{"formula": "monoclinic hafnium oxide", "case": "complex formed by the O vacancy and an Al atom occupying a Hf lattice site, O site type: 3 × Hf at mean 2.08 Å, spin polarization 1 μB at q = +2 and 0 μB at q = +1, metastable minimum used for q = +1", "xc": "HISS", "remark": "this method missed its lab check", "transition level ε(+/2+) measured from the VBM [eV]": 1.12, "transition level ε(+/2+) measured down from the CBM [eV]": 5.46}
{"formula": "4H-silicon carbide", "case": "complex formed by interstitial H and antisite Si on the C sublattice, at the h site of C, total magnetic moment 0 μ_B for q = +1 and 1 μ_B for q = 0, metastable configuration for q = +1", "xc": "r²SCAN", "remark": "one charge is never the lowest (negative U); this method missed its lab check", "transition level ε(0/+) measured from the VBM [eV]": 1.59, "transition level ε(0/+) measured down from the CBM [eV]": 1.02}
{"formula": "corundum (alumina)", "case": "Co atom occupying an Al lattice site, M_tot = 0 μ_B at q = 0, M_tot = 1 μ_B at q = -1, metastable state at q = -1", "xc": "HISS", "remark": "a lower electronic state was found; this method missed its lab check", "transition level ε(−/0) measured from the VBM [eV]": 4.17, "transition level ε(−/0) measured down from the CBM [eV]": 5.28}
{"formula": "alpha-arsenic telluride", "sg": "No. 12", "case": "Ni atom occupying an As lattice site, at the 4i position with 6 Te nearest neighbours at 2.88 Å on average", "xc": "G0W0@r²SCAN + r²SCAN+rVV10 relaxation energies", "remark": "spin-orbit coupling matters here, and is left out; less sure for a partly filled d or f shell; a charge may not be stable; not converged with the cell's size; not checked against measurements", "transition level ε(0/+) measured from the VBM [eV]": 0.37}
{"formula": "InAl3As4", "sg": "No. 215", "case": "H atom occupying an As lattice site, atomically ordered alloy", "xc": "r²SCAN with HSE06 band edges", "transition level ε(0/2+) measured from the VBM [eV]": 0.70, "transition level ε(0/2+) measured down from the CBM [eV]": 1.45, "transition level ε(−/0) measured from the VBM [eV]": 1.52, "transition level ε(−/0) measured down from the CBM [eV]": 0.63, "transition level ε(2−/−) measured from the VBM [eV]": 1.80, "transition level ε(2−/−) measured down from the CBM [eV]": 0.35}
{"formula": "ScAl7N8", "sg": "No. 8", "case": "Pt atom occupying a Sc lattice site, atomically ordered alloy", "xc": "DD-RSH-CAM", "remark": "spin-orbit coupling matters here, and is left out; less sure for a partly filled d or f shell", "transition level ε(2−/−) measured from the VBM [eV]": 4.29, "transition level ε(2−/−) measured down from the CBM [eV]": 1.72, "transition level ε(3−/2−) measured from the VBM [eV]": 4.87, "transition level ε(3−/2−) measured down from the CBM [eV]": 1.13}
{"formula": "wurtzite beryllium oxide", "sg": "No. 186", "case": "Er atom occupying a Be lattice site", "xc": "G0W0@r²SCAN + r²SCAN relaxation energies", "remark": "the host's gap may be too narrow; the carriers may be the host's own; not converged with the cell's size; not checked against measurements; 4f levels left out", "transition level ε(0/+) measured from the VBM [eV]": 8.81}
{"formula": "zirconium silicate", "sg": "No. 141", "case": "interstitial Mn", "xc": "r²SCAN with HSE06 band edges", "remark": "a lower state may be missing; less sure for a partly filled d or f shell; an unsure finite-size correction; the host's gap may be too narrow", "transition level ε(3+/4+) measured from the VBM [eV]": 1.12, "transition level ε(3+/4+) measured down from the CBM [eV]": 5.33, "transition level ε(2+/3+) measured from the VBM [eV]": 2.12, "transition level ε(2+/3+) measured down from the CBM [eV]": 4.33}